DFT results

HSE06 predicts that ZnMnCr4Se8 (F-43m) has a calculated Eg^dir of 1.81 eV. r2SCAN with spin–orbit coupling gives CaIr2As2 (#154) a spin splitting ΔEVB of 110 meV, a SOC-induced conduction-band spin splitting of 110 meV and a conduction-band spin-splitting coefficient α of 0.75 eV Å. r2SCAN+rVV10 predicts that Ca2BiAt (#166) has an energy above hull (E_hull) of 17 meV atom⁻¹, a density ρ of 5.70 g cm⁻³ and a formation enthalpy with spin-orbit coupling of -1.195 eV/atom. r2SCAN predicts that La6ON5 (#12) has a width of the hyperbolic region of 0.00 eV and a mean interband ε″ (800–2500 nm) of 0.19. r2SCAN+U gives PbMn7O12 (Im-3) a σ_abs/V for a small spherical nanoparticle in water at λ = 400–700 nm of 12 μm²/μm³ and a σ_abs/V for a small spherical nanoparticle in water at λ = 700–1350 nm of 17 μm²/μm³. r2SCAN gives CrPd6Au5 (#71) a DOS at EF of 0.68 per eV per atom. r2SCAN+rVV10 predicts that K6O2BrCl (#65) has an average electron effective mass of 0.42 m_e. HSE06 gives K3Mg2AsO6 (#12) a calculated VBM–CBM gap of 4.88 eV. r2SCAN+rVV10 predicts that Sr2MgAsP (#36) has a magnitude of the As quadrupole coupling constant of 36.1 MHz, a frequency of the uppermost As NQR line of 18.3 MHz, a phosphorus electric field gradient (Vzz) of 2.78 ×10²¹ V/m² and a phosphorus electric field gradient (EFG) asymmetry parameter of 0.67. r2SCAN predicts that Sr2Pd3PtSb4 (#115) has a DOS at EF of 0.41 per eV per atom. r2SCAN predicts that Ca8Fe3N8 (C2/m) (remark: metallic, and in good metals electrons carry most of the heat) has a Pugh ratio (K/G) of 1.72, a longitudinal sound velocity of 6.67 km/s, a transverse acoustic velocity of 3.82 km/s, an average speed of sound of 4.24 km/s, a Debye temperature TD of 503 K and a theoretical minimum κL of 1.3 W/mK. r2SCAN gives PtAu8 (#139) a volume of 17.4 Å³/atom.